Calculations on a (0001) slab of Al2GeTe (space group P3m1) with r²SCAN yield a specific surface energy of 0.0 J/m2. With r2SCAN+D4, we obtain for the (0001) surface of TiSeS (space group P-3m1) a specific surface energy of 0.1 J/m2. Calculations on a (3 3 1) slab of NiSn2 (space group Fm-3m) (no spin) with r²SCAN yield a specific surface energy of 0.7 J/m2. With r²SCAN, we obtain for a (02-21) slab of GdRh3 (space group R-3m) a specific surface energy of 1.9 J/m2. With r²SCAN, we obtain for the (001) surface of Nd4Cu3Sb8 (space group P-42m) a specific surface energy of 0.8 J/m2. With r²SCAN, we obtain for the (100) surface of Ti3WC4 (space group Pm-3m) a specific surface energy of 1.6 J/m2. Calculations on the (110) surface of Mg3Zn7F20 (space group Cmmm) with r²SCAN yield a specific surface energy of 0.7 J/m2. With PBEsol, we obtain for a (21-30) slab of RbLaO(CO3) (space group P-6m2) a specific surface energy of 0.5 J/m2. Calculations on a (1 0 1) slab of NbPtAl (space group Cmcm) with r²SCAN yield a specific surface energy of 2.2 J/m2. With PBEsol, we obtain for a (0 1 0) slab of Nb29N49 (space group Cm) a specific surface energy of 0.7 J/m2. With r²SCAN, we obtain for a (2 2 1) slab of cobalt monoaluminide (CoAl) (space group P213) a specific surface energy of 2.3 J/m2. With r2SCAN+rVV10, we obtain for a (1 1 0) slab of Al6As4S3 (space group Cmc21) a specific surface energy of 0.8 J/m2. Calculations on a (01-15) slab of Sc2MnAl3 (space group R-3m) with r²SCAN yield a specific surface energy of 1.7 J/m2. Calculations on a (30-34) slab of Ca6RhCu3Zn2As6 (space group P-62m) with r²SCAN yield a specific surface energy of 0.9 J/m2. With r2SCAN+rVV10, we obtain for a (1 1 1) slab of CsOsO4 (space group Pbcn) (remark: perhaps lowered by a distortion) a specific surface energy of 0.1 J/m2. Calculations on a (01-12) slab of HfZrAl2C2N2 (space group R-3m) with r²SCAN yield a specific surface energy of 1.5 J/m2.